First-principles data

Formula, Case, Theory, Remark, Result
"WF6 on amorphous SiO2 carrying OSiMe3 and OH at 2.1 and 2.1 per nm², respectively", "not dissociated, surface concentration 0.69E14 cm-2", r²SCAN+rVV10, "distant slab atoms move, so it may depend on the cell's size; one small patch, and a learned potential made the glass; the surface is metastable, as it has a lower form", "shortest W_ads–O_surf bond distance 2.18 Å; minimum H-bond length, surface O-H···F (H···acceptor distance) 1.87 Å; maximum change in W–F bond length upon adsorption 0.067 Å"
W(NtBu)2(NMe2)2 adsorbed on amorphous InGaZnO4 with 6.9 OH per nm², "coverage 0.43 per nm², intact", r²SCAN+rVV10, "partly dissociated, with a bond stretched by over 18%; one small patch, and a learned potential made the glass; the surface is metastable, as it has a lower form; a bond of the surface opens", "shortest W_ads–O_surf bond distance 2.01 Å; shortest N_ads–Ga_surf bond distance 1.94 Å; minimum H-bond length, surface O-H···N (H···acceptor distance) 1.88 Å; maximum change in W–N bond length upon adsorption 0.401 Å; maximum change in C–N bond length upon adsorption 0.030 Å"
WCl5 adsorbed on β-Si3N4(0001) with 6.0 OH and 6.0 NH per nm², "coverage 0.67 per nm², intact", r²SCAN+rVV10, "the surface is metastable, as it has a lower form; a bond of the surface opens", "shortest W_ads–O_surf bond distance 1.91 Å; minimum H-bond length, surface O-H···Cl (H···acceptor distance) 2.10 Å; maximum change in W–Cl bond length upon adsorption 0.189 Å"
"W(NtBu)2(NMe2)2 adsorbed on Mo(110), with half a layer of O in threefold hollows (2×1)", "not dissociated, surface concentration 0.55E14 cm-2", vdW-DF2, -, shortest W_ads–O_surf bond distance 2.31 Å